Simulation summary

Task: estimate the scalar-relativistic LDA result for the K + Ni system (two neutral atoms in free space) (lowest state found, impact parameter b = 0, vs. E_cm) (remark: not checked against measurements).
Answer: classical turning point at 1 eV 1.580 Å, classical turning point at 3 eV 1.491 Å, classical turning point at 10 eV 1.332 Å, classical turning point at 30 eV 1.141 Å, classical turning point at 100 eV 0.898 Å and classical turning point at 300 eV 0.694 Å

Task: estimate the r²SCAN+rVV10 result for a 5-atom Rh cluster on bare monoclinic HfO2(-111) (lowest flat-lying form).
Answer: shortest Rh-Rh internuclear distance in the cluster 2.30 Å, nearest-neighbour distance to surface O 2.02 Å, overall charge state of the cluster from Bader charge analysis 0.11 e, net Hirshfeld spin moment of the cluster 4.7 Bohr magnetons and adhesion energy relative to the free cluster frozen in its supported geometry (positive = bound) 6.93 eV

Task: estimate the HSE06 hybrid DFT result for an O vacancy in amorphous In-Ga oxide (In:Ga = 3:1) (remark: a learned potential made the glass; not checked against measurements).
Answer: standard deviation across samples of the long-range diffusion barrier starting from the lowest-energy site, charge +2 0.23 eV

Task: estimate the LAK + Landauer transport result for Zn at the Σ5 (310)[001] symmetric tilt grain boundary in fcc Cu (substituted for Cu, areal solute concentration 2.47 atoms/nm²) (remark: the same calculation in r2SCAN missed its lab check on pure metals' clean boundaries; may not be converged).
Answer: change in specific resistance relative to the clean grain boundary -0.024 fΩ m², Sharvin-corrected specific resistance 0.133 fΩ m², average probability of electron reflection 13.2 % and specific Landauer conductance (per unit area) 0.9909 ×10¹⁵ S/m²

Q: What does r²SCAN+rVV10 give for a stack of α-In2Se3 (fourfold side down), α-In2Se3 (fourfold side up) and α-In2Se3 (fourfold side down) (bottom to top) in AbBcA CbAaC BcCaB stacking (sites lettered from the bottom, anions in capitals) (remark: not checked against measurements)?
A: The contribution of layer 2 from the bottom to the conduction band minimum is 46 % and the contribution of layer 3 from the bottom to the conduction band minimum is 39 %.

Q: What does r2SCAN meta-GGA give for polar Pca2₁ HfO2 containing Bi on 12.5% of cation sites together with compensating O-site vacancies on 3.12% of O sites (stress-free, single Hf28Bi4O62 special quasirandom structure, collective polarization reversal through the Pbcm intermediate with oxygen crossing the cation planes) (remark: not checked against measurements)?
A: The energy barrier to polarisation reversal, ΔE_b is 192.0 meV per formula unit, the energy of the switched state referenced to the as-built state, dopants staying on the same sites is 36.5 meV per formula unit and the spontaneous polarization P_s (half the switched charge along c) is 73.2 μC/cm².

Task: estimate the RPBE on rescaled r²SCAN geometries result for a free-standing 0.68 nm thick (110) film of MoSi2 (I4/mmm) (3 atomic layers, 300 K, current along [1-10]) (remark: not checked against measurements).
Answer: ballistic conductance per unit width at E − E_F = -0.2 eV 6.46 G₀/nm, ballistic conductance per unit width at E − E_F = -0.1 eV 5.29 G₀/nm, ballistic conductance per unit width at E − E_F = +0.1 eV 5.17 G₀/nm and ballistic conductance per unit width at E − E_F = +0.2 eV 4.32 G₀/nm

Q: What does HSE06 hybrid DFT give for a Cl atom occupying an O lattice site in normal spinel MgAl2O4 (using elemental reference phases for the atomic chemical potentials) (remark: not checked against measurements)?
A: The defect formation energy at mid-gap is 4.02 eV, the stable charge state q at midgap E_F is 1 e and the formation energy E_f of the defect with charge +1 for a Fermi level at the top of the valence band is 0.43 eV.

Task: estimate the a collision-limit estimate on r²SCAN-D4//PBE0-D3(BJ) result for the gas-phase reaction YCp2(NH2) → YCp2 + NH2 (remark: not checked against measurements).
Answer: upper limit of log10 k∞ (k∞ in s⁻¹) at 200 °C -26.1, upper limit of log10 k∞ (k∞ in s⁻¹) at 300 °C -18.3 and upper limit of log10 k∞ (k∞ in s⁻¹) at 400 °C -12.9

Q: What does RPBE//r²SCAN+rVV10 give for the reaction GeH4(g) → GeH3* + H* (dissociative adsorption) at the two atoms of one dimer (bare Ge and bare Ge) on clean Si(001) (2×1) with two atomic layers of Ge on top (2.36 nm² simulation cell) (remark: r2SCAN+rVV10 missed its lab check on barriers)?
A: The activation barrier relative to the adsorbed state is 0.78 eV, the transition-state energy relative to the separated reactants is 0.85 eV, the reverse activation energy is 1.76 eV and the energetic span of the reaction path (largest rise from any state to a later one) is 0.85 eV.

Q: What does transition-state theory on r²SCAN+rVV10 give for the reaction Si-CH3 + HCl → Si-Cl + CH4 of one molecule with one Si-CH3 bond in Si40C44H60 model of a-SiC:H at 42 at% H (at one 1.89 Å bond picked as typical, with the attacked Si bonded to 3 C and 1 Si, and the leaving C to 3 H and 1 Si at angles of 107°, 107° and 119° to the bond) (remark: not checked against measurements; the glass is a bond-switching model; the highest of 2 saddles; no tunnelling or back reaction)?
A: The log₁₀ A (pre-exponential factor A in s⁻¹, with zero-point correction, 900 °C) is 11.0.

Q: What does B2GP-PLYP-D3(BJ)//ωB97X-D3(BJ) give for the gas-phase dissociative electron attachment e⁻ + ZnMe(vinyl) → Zn(vinyl) + CH3⁻ (remark: not checked against measurements)?
A: The minimum energy thermochemically required for the reaction at 0 K is 3.17 eV.

Q: What does rev-vdW-DF2//r²SCAN+rVV10 give for the etch reaction ZnCl2(s) + pyridine(g) → ZnCl2(py)(g) (py = pyridine) of ZnCl2 (bulk) (Pna21) (remark: only r2SCAN+rVV10 has a lab check's verdict)?
A: The overall reaction energy, normalised to the number of atoms removed is 0.27 eV.

Q: What does HSE06-D3(BJ)//r²SCAN+rVV10 give for the reaction Ru(tmm)(CO)3 → Ru(tmm)(CO)2* + CO (Ru(tmm)(CO)3 = tricarbonyl(trimethylenemethane)ruthenium) at a full inhibitor layer of pivalic acid (bound by tBuCOOH + OH* → C5H9O2* + H2O; 0.7 per nm²) on model SiOCH: methylated a-SiO2, 2.8 Si-CH3 nm⁻², 1.4 OH nm⁻² (1.45 nm² periodic slab model) (remark: not checked against measurements; one patch of a glass that a learned potential made; the slab may have a lower form)?
A: The E(separated products) − E(separated reactants) is 1.25 eV.

Q: What does r2SCAN meta-GGA give for cleavage on the (011) plane of TiSi2 (Fddd) (C54 structure, axes b < a < c, cut between atomic planes 2.08 Å apart, with Ti and Si outermost on both sides) (remark: r2SCAN probably overstates the clean faces' magnetism)?
A: The rigid decohesion energy at an opening of 1.05 Å is 2.631 J m⁻², the rigid decohesion energy at an opening of 1.4 Å is 3.258 J m⁻², the rigid decohesion energy at an opening of 1.9 Å is 3.745 J m⁻², the rigid decohesion energy at an opening of 2.6 Å is 4.020 J m⁻², the rigid decohesion energy at an opening of 3.6 Å is 4.141 J m⁻² and the energy per unit area to pull the two halves far apart without relaxation is 4.182 J m⁻².

Task: estimate the r²SCAN with HSE06 band edges + a polaron self-interaction correction result for interstitial Fe in 3C-SiC (F-43m) (remark: a lower state may be missing; less sure for a partly filled d or f shell; a charge may not be stable).
Answer: trap level E_t − E_v (+/2+) 1.41 eV, trap depth E_c − E_t (+/2+) 0.82 eV, trap level E_t − E_v (0/+) 1.45 eV and trap depth E_c − E_t (0/+) 0.78 eV